| formula | space group | system | method | remark | result |
|---|---|---|---|---|---|
| TiN(111) with a monolayer of O occupying the next N sites and an H:O ratio of 1:3 in that layer, versus amorphous HfO$_{2}$ with 6.7 OH per nm² | - | initial uptake of tetrakis(dimethylamido)hafnium after the inhibitor (dimethylamino)trimethylsilane (100 Pa; a full layer wherever it stays), gas-phase precursor at a pressure of 10 Pa | transition-state theory on rev-vdW-DF2//r2SCAN+rVV10 (no better than guessing on published processes) | this method missed its lab check on sticking probabilities; first steps on ideal surfaces, not a film's selectivity; one patch of a glass that a learned potential made; the limits are for a further step that takes 1 s or no time; this approach missed its lab check on selectivity; uptake on HfO2 is rough; uptake on oxidised TiN is rough | lower bound of log10 of the oxidized-TiN-to-HfO$_{2}$ uptake-rate ratio at 150 °C 7.3; lower bound of log10 of the oxidized-TiN-to-HfO$_{2}$ uptake-rate ratio at 250 °C 8.0; upper limit of log10 of the uptake rate on oxidized TiN over that on HfO$_{2}$ at 150 °C 20.2; upper limit of log10 of the uptake rate on oxidized TiN over that on HfO$_{2}$ at 250 °C 18.4 |
| amorphous InGaZnO_x (In/Ga/Zn molar ratio 1/3/2) | - | O atom (bonded to 2 Ga and 1 Zn; 3.27 Å from the defect) at an O vacancy (charge +2; the missing O was bonded to 1 In, 1 Ga and 1 Zn; nearest metals Zn at 1.7 Å, Ga at 2.0 Å, In at 2.3 Å, Ga at 2.6 Å and Ga at 2.8 Å) | HSE06 on r2SCAN geometries | such values missed their lab check; a learned potential made the glass | NQCC C_Q for ¹⁷O 4.84 MHz |
| clean Cu(111) | - | reaction [C4H9S]* + HfCp(NMe2)3 → NMe2* + [C4H9S]Hf(C5H5)(NMe2)2 (HfCp(NMe2)3 = (cyclopentadienyl)tris(dimethylamido)hafnium) at a full inhibitor layer of butanethiol (bound by BuSH → C4H9S* + ½ H2; 6.1 per nm²), less one molecule per cell,, surface cell area 1.48 nm² | optB88-vdW//r2SCAN+rVV10 | not checked against measurements; a surface atom is drawn up, over an unknown barrier; an inhibitor lifts off the surface, over an unknown barrier; from a constrained structure, not a true saddle | transition-state energy referenced to the reactants at infinite separation 1.97 eV; reaction barrier from the adsorbed state 2.98 eV |
| amorphous In-Ga-Zn oxide (In:Ga:Zn = 2:2:1) | - | Ga atom (bonded to 5 O at 1.88 to 2.05 Å), defect-free, quenched sample 1 | r2SCAN with semicore states | such values missed their lab check; a learned potential made the glass; the sign means little, as η is near 1 | gallium-71 quadrupolar coupling C_Q -26.9 MHz |
| clean W(110) | - | reaction C3H7Si* → C3H7* + Si* at a full inhibitor layer of trichloro(propyl)silane (bound by Si(nPr)Cl3 → SiC3H7* + 3 Cl*; 1.3 per nm²), surface cell area 1.48 nm² | r2SCAN+rVV10 | this method missed its lab check on layers' densities and losses | activation energy barrier 1.62 eV |
| bare TiN(100) | - | (1-ethyl-1,4-cyclohexadiene)(ethylbenzene)ruthenium adsorbed on a full inhibitor layer of pyridine (bound by pyridine → C5H4N* + ½ H2; 4.5 per nm²), less one molecule per cell,, 1.78 nm² cell, gas at 10 Pa | transition-state theory on r2SCAN+rVV10 | not checked against measurements; its electronic state is in doubt; with estimated vibrations | lg θ$_{eq}$ for molecular adsorption at 250 °C, with no reactions considered -9.8 |
| an adlayer of OH on Mo/Si-terminated tetragonal MoSi2(110) | - | 1.25 nm² cell | RPBE//rev-vdW-DF2 | not checked against measurements; at best metastable in rev-vdW-DF2; lies above a mixture of thinner and denser layers in rev-vdW-DF2 | mean formation energy per adsorbate at 12.0 per nm², against H$_{2}$O(g) and H$_{2}$(g) -0.17 eV |
| adsorbed CH$_{3}$C(C)CHC(C)CH$_{2}$ on Ru(0001) with preadsorbed O at 3.9 atoms/nm² | - | supercell area of 1.02 nm² | rev-vdW-DF2 | - | nearest surface Ru distance from adsorbate C 1.95 Å; longest C-C bond length in the adsorbate 1.50 Å |
| wurtzite BeO | - | C$_{Be}$ defect | DD-RSH-CAM | a charge may not be stable | FWHM at 300 K of the luminescence from hole capture by a centre of charge +1 1.21 eV |
| amorphous SiO$_{2}$ with a surface OH density of 4.1 nm⁻² | - | etch step (*O)SiF3 + COF2(g) → *OCOF + SiF4(g) (COF2 breaking the last Si-O back bond; once the site has reacted with 2 HF), initial d(Si-F) = 1.56, 1.57, 1.57 Å and d(Si-O) = 1.60 Å at the reacting Si, 1.60 Å bond broken, cell area 1.45 nm² | r2SCAN+rVV10 | one patch of a glass that a learned potential made; one site of one small amorphous model; the surface is metastable, as it has a lower form | vacuum-aligned HOMO level of the starting slab -8.19 eV; LUMO level of the slab before the etch step (E$_{vac}$ = 0) -1.76 eV; outward dipole moment of the cell at the TS relative to the unreacted surface -0.15 e Å |
| NH$_{2}$⁻ formation from AlF(NH$_{2}$) by gas-phase DEA with loss of neutral AlF | - | - | ωB97M-V//ωB97X-D3(BJ) | not checked against measurements | thermochemical threshold at 0 K 1.48 eV |
| Ti | P6$_{3}$/mmc, #194 | silver impurity atoms dissolved | DFT-r2SCAN | this method missed its lab check on differences between solutes | equilibrium activation energy for diffusion by the vacancy mechanism, relative to its most stable site 2.95 eV |
| first intermediate in the aqueous oxidation of the Si-Sb bond of SiH2(OH)-SbH2 (a cluster model of antimony-doped silicon) by H2O2 | - | 3 further explicit waters, etchant at 1 mol/L, multistep oxidation; at this point: adduct | B3LYP-D4/C-PCM | - | Si-Sb bond distance (bond to the leaving group) 2.639 Å |
| SiO2 on Si(110) (model 2) | - | Si atom (bonded to 4 O at 1.60 to 1.62 Å; 4.6 Å into the amorphous SiO2 from the interface) in a stack | DFT-HSE06 | one small model of the interface | q_Si (IAO, ground state) 1.85 e |
| reaction Ni(CH3CH(CH2)CH3)Cl* + H* → NiCl* + CH3CH(CH3)CH3* on Al/Ni-terminated NiAl(110) | - | - | harmonic transition-state theory on RPBE//rev-vdW-DF2 | - | log10 of the forward rate coefficient in s⁻¹ per surface site at 200 °C, for unit coverages of the reactants 9.5; log10 of the forward rate coefficient in s⁻¹ per surface site at 300 °C, for unit coverages of the reactants 10.2; log10 of the forward rate coefficient in s⁻¹ per surface site at 400 °C, for unit coverages of the reactants 10.6; log10(k$_{rev}$/s⁻¹) at 300 °C, per site at unit coverages 5.4 |
| substitutional Cu on the Zr site in amorphous Zr$_{41}$Si$_{11}$N$_{48}$ | - | mean value over the sites sampled | PBEsol on r2SCAN geometries | not checked against measurements; a learned potential made the glass; some hops differ from the host atom's; some hops don't start from their lowest state; sites were chosen for an easy hop of the host's atom | attractive interaction energy with a neighbouring Zr vacancy (negative if repulsive) -1.00 eV |
| clean (110)-oriented RuAl surface | - | surface Ru atom (bonded to 6 Al and 4 Ru, and to C and W of the adsorbate; 0.1 Å above the adsorbate-free surface's top heavy atom; one of 2 alike) beside reacted W(CO)6 (split into C4O4W (on Al and Ru) and 2 × CO (on Ru)), coverage 1.00 × 10¹⁴ cm⁻² | RPBE ΔSCF on r2SCAN+rVV10 geometries | its lab check passed, but had no case like this; other products may be lower | XPS chemical shift of Ru 3d5/2 from the substrate component 0.47 eV |
| indium gallium zinc oxide InGaZnO$_{4}$ | P2/m, #10 | Hg$_{Ga}$ defect, Ga and Zn ordered in rows, charge 0, spin 1/2, about Cs symmetry, nucleus: O with 1 Ga at 1.93 Å, 2 Zn at 2.07 Å and 1 Hg at 2.18 Å, with the most spin | DFT-HSE06 | - | p contribution to the site's PAW-sphere spin magnetisation 0.231 electrons |
| P42/nmc-phase Hf$_{0.5}$Zr$_{0.5}$O$_{2}$ whose cation sites are 12.5% Sm and whose O sites are 3.12% vacant, the vacancies compensating the dopant | - | cell and ions relaxed to zero stress, single Hf$_{14}$Zr$_{14}$Sm$_{4}$O$_{62}$ SQS cell | r2SCAN+rVV10 | the tetragonal cell is distorted, and is tetragonal only on average; nearer to cubic than to tetragonal | mean Z* of Sm 4.11 e; mean Z* of Hf 5.24 e; mean Z* of Zr 5.35 e; mean Z* of O -2.66 e |
| β-Ga$_{2}$O$_{3}$ | - | V$_{Ga}$-H$_{i}$ pair, charge -1, spin 1/2, on the Ga site with 4 O at a mean 1.84 Å, about Cs symmetry, nucleus: Ga with 6 O at 1.92 to 2.09 Å, 1.98 Å from the atom with the most spin, mean of 2 alike | PBEsol on HSE06 geometries | - | ⁶⁹Ga quadrupole coupling constant 10.8 MHz; net spin within the atom's Voronoi cell -0.006 electrons |
| Cl-covered Si(110) | - | reaction SiH3(g) + Cl* → SiH3Cl(g) (abstraction by a radical) at a surface Si atom, 1.25 nm² supercell | HSE06-D3(BJ)//r2SCAN+rVV10 | r2SCAN+rVV10 missed its lab check on barriers; a barrierless path may exist; includes the strain of a crowded layer | energy barrier measured from the adsorbed state 0.12 eV; apparent barrier referenced to separated reactants -0.08 eV; E$_{b}$,rev referenced to the adsorbed products 1.31 eV; E$_{a}$,overall incl. desorption (largest energy increase from any state to a later one) 0.36 eV |
| gas-phase dissociative ionization e⁻ + VCl3(NHMe) → VCl3 + NHMe⁺ (rearranged) + 2 e⁻ | - | - | r2SCAN-D4//ωB97X-D3(BJ) | not checked against measurements | thermochemical threshold at 0 K 9.25 eV |
| Mg and Sn co-doped wurtzite AlN (25% and 25% of cation sites, respectively) | - | cell and ions relaxed to zero stress, single Al$_{24}$Mg$_{12}$Sn$_{12}$N$_{48}$ SQS cell | DFT-HSE06 | - | ε$_{11}$^S (static, ⊥ c) 8.94; static dielectric constant parallel to c at constant strain, ε$_{∥}$^S 10.51 |
| Al | Fm$\bar{3}$m, #225 | Si_Al + H_i defect complex, 108-site supercell, pair separation 3.26 Å, 2 common host neighbors, H coordinated by 4 Al | PBEsol on rescaled r2SCAN geometries | not checked against measurements; takes r2SCAN's k-mesh correction, which is too large for this functional | binding energy (positive for attraction) -0.013 eV |